Calculated properties

With ωB97M-V//r²SCAN+rVV10, we obtain for atomic Cl adsorbed on bare monoclinic HfO2(-111) (coverage 0.76 per nm²) (remark: not checked against measurements) an adsorption energy (negative if bound) of -1.51 eV and a binding energy relative to ½ Cl2 (negative = more stable than ½ Cl2) of -0.26 eV.
With r²SCAN+rVV10, we obtain for RuO4 on clean Ir(111) (molecularly adsorbed at 0.98 per nm²) (remark: this method missed its lab check; at best metastable, as a reacted form is lower in r2SCAN+rVV10) an adsorption energy (negative if bound) of -3.40 eV.
With rev-vdW-DF2, we obtain for RuCp2 adsorbed on bare TiN(111), ending in Ti (molecularly adsorbed at 1.08 per nm²) (remark: the same calculation in r2SCAN+rVV10 missed its lab check; partly dissociated, with a bond stretched by over 18%; at best metastable, as a reacted form is lower in r2SCAN+rVV10) an adsorption energy (negative if bound) of -4.45 eV.
Calculations on PEt3 adsorbed on α-cristobalite SiO2(101) with 4.9 single silanols per nm² (molecularly adsorbed at 0.61 per nm²) with rev-vdW-DF2//r²SCAN+rVV10 (remark: the same calculation in r2SCAN+rVV10 missed its lab check) yield an adsorption energy (negative if bound) of -0.81 eV.
With r²SCAN+rVV10//rev-vdW-DF2, we obtain for C2H4 on N-terminated ε-TaN(10-11) (remark: the same calculation in rev-vdW-DF2 missed its lab check) an adsorption energy E_ads (negative = bound) of -2.36 eV and a reaction energy of formation from gaseous CH4 and gaseous H2 of 0.26 eV.
Calculations on CF3COOH adsorbed on bare α-Al2O3(0001) (coverage 0.73 per nm², intact) with ωB97M-V//r²SCAN+rVV10 (remark: not checked against measurements; at best metastable, as a reacted form is lower in r2SCAN+rVV10; a bond of the surface opens) yield an adsorption energy (negative if bound) of -1.34 eV.
With rev-vdW-DF2, we obtain for Si(nPr)(OMe)3 adsorbed on bare Mo(110) (molecularly adsorbed at 0.65 per nm²) (remark: the same calculation in r2SCAN+rVV10 missed its lab check; at best metastable, as a reacted form is lower in r2SCAN+rVV10) an adsorption energy (negative if bound) of -1.62 eV.
Calculations on HfF4/Si(100)-(2×1)-H (one H bonded to each dimer atom) (molecularly adsorbed at 0.85 per nm²) with rev-vdW-DF2//r²SCAN+rVV10 (remark: not checked against measurements) yield an adsorption energy (negative if bound) of -0.45 eV.
With optB88-vdW//rev-vdW-DF2, we obtain for c-C(CH2CH3)CH2CH2CH2CH2CH/Ru(10-15) (remark: the same calculation in rev-vdW-DF2 missed its lab check) an adsorption energy E_ads (negative = bound) of -2.06 eV and a reaction energy of formation from gaseous CH4 and gaseous H2 of 4.26 eV.
Calculations on chlorine adatom on the clean TaC (100) surface (surface concentration 0.78E14 cm-2) with rev-vdW-DF2 (remark: the same calculation in r2SCAN+rVV10 missed its lab check) yield an adsorption energy (negative if bound) of -3.88 eV and a binding energy relative to ½ Cl2 (negative = more stable than ½ Cl2) of -2.47 eV.
Calculations on ZnEt2 adsorbed on bare AlN(10-10) (molecularly adsorbed at 0.59 per nm²) with HSE06-D3//r²SCAN+rVV10 (remark: not checked against measurements; at best metastable, as a reacted form is lower in r2SCAN+rVV10) yield an adsorption energy (negative if bound) of -2.56 eV.
Calculations on AlMe2(OiPr) adsorbed on bare bixbyite Y2O3(111) (coverage 0.52 per nm², intact) with rev-vdW-DF2//r²SCAN+rVV10 (remark: not checked against measurements; counts from the monomer, though the vapour can be largely dimers) yield an adsorption energy (negative if bound) of -3.33 eV.
Calculations on Al(CH3)3 adsorbed on Al-terminated θ-CuAl2(001) precovered with 15.7 Al per nm² (surface cell area 1.46 nm²) with RPBE//rev-vdW-DF2 (remark: the same calculation in rev-vdW-DF2 missed its lab check on clean surfaces; the surface itself rearranges; an adsorbed state may be short-lived) yield an adsorption energy E_ads (negative = bound) of -0.03 eV and a change in adsorbate binding energy from the clean surface (positive = weakened, negative = strengthened) of 0.18 eV.
Calculations on RhCl(CO)2 adsorbed on the Rh(111) surface precovered with 6.0 × 10^14 Cl atoms/cm² (surface cell area 1.01 nm²) with rev-vdW-DF2 (remark: this method missed its lab check on clean surfaces; an adsorbed state may be short-lived) yield an adsorption energy E_ads (negative = bound) of -2.32 eV and a change in adsorbate binding energy from the clean surface (positive = weakened, negative = strengthened) of 1.26 eV.
With RPBE//rev-vdW-DF2, we obtain for I adsorbed on the Ni/Si-terminated NiSi(111) surface with 2.6 preadsorbed Si atoms per nm² (surface cell area 1.16 nm²) (remark: the same calculation in rev-vdW-DF2 missed its lab check on clean surfaces) an adsorption energy E_ads (negative = bound) of -2.06 eV and a change in adsorbate binding energy from the clean surface (positive = weakened, negative = strengthened) of 0.27 eV.
Calculations on GaMe3 adsorbed on bare wurtzite ZnO(10-10) (molecularly adsorbed at 0.75 per nm²) with ωB97M-V//r²SCAN+rVV10 (remark: not checked against measurements; partly dissociated, with a bond stretched by over 18%) yield an adsorption energy (negative if bound) of -1.75 eV.
With rev-vdW-DF2//r²SCAN+rVV10, we obtain for acetylacetone (enol) adsorbed on β-Si3N4(0001) with 6.0 NH2 and 6.0 NH per nm² (molecularly adsorbed at 0.67 per nm²) (remark: not checked against measurements; at best metastable, as a reacted form is lower in r2SCAN+rVV10) an adsorption energy (negative if bound) of -0.46 eV.
Calculations on SiH3(OH) on clean Cu(111) (molecularly adsorbed at 1.14 per nm²) with rev-vdW-DF2 (remark: the same calculation in r2SCAN+rVV10 missed its lab check; at best metastable, as a reacted form is lower in r2SCAN+rVV10) yield an adsorption energy (negative if bound) of -0.43 eV.